compound, symmetry, case, method, remark, highest-frequency Γ mode without LO–TO splitting [cm⁻¹]
orthorhombic GaAl2P2As, Imm2, "[001], [100] shear strain component = +4.5%", GGA-PBEsol, without LO-TO splitting, 437
tetragonal Pb2ZrTiO6, P4/mmm, -, MACE-MPA-0 (machine-learned potential), without LO-TO splitting, 716